crystal	system	method	remark	I_IR per cell (in-plane, x + y) [km/mol]
alpha-cristobalite SiO2 (101) surface carrying 4.9 × 10¹⁴ single silanols/cm²	band of the antisymmetric Si-Cl stretch of Cl bonded to Si (mixed with the skeletal bend at Si bonded to three Cl and O; 3 modes per cell) at the reacting site after the step Hf-O-H* + SiCl4 → Hf-O-SiCl3* + HCl (earlier: HfCl4 binds at O-H and loses Cl as HCl, then H2O replaces the grafted group's Cl with OH, releasing HCl (three times)), simulation cell of 1.6 nm²	DFT-PBEsol	not checked against measurements; another conformer than in r2SCAN+rVV10; a dipole slope is far from the other methods'; the product may have lower forms; rough, from few k-points	540